First-principles data

1. Y2CoNi3As4 (P-4m2): r2SCAN C11 185 GPa, C12 92.0 GPa, C13 107 GPa, C33 203 GPa, C44 66.3 GPa, C66 53.8 GPa